Simulation summary

- InCr₆Si (space group Pm3̄), under biaxial strain of -1% in the (001) plane: PET-OMat-S (machine-learned potential) strain energy per atom 2.872 meV atom⁻¹, mean in-plane stress σ_∥ (positive = tensile) -3.688 GPa
- ordered ZnS₀.₅Se₀.₅ (space group Pmmn): DFT (LDA) (remark: doubtful) electronic DOS in a window of about ±0.2 eV centered on the Fermi energy 0.273 states/eV per atom
- Sc6ZnAl5 (space group Cmmm): DFT (r2SCAN) electronic DOS in a window of about ±0.4 eV centered on the Fermi energy 0.462 states/eV per atom
- CoRh₂W (space group Ama2): AM05 magnetic moment per atom 0.1 μB per atom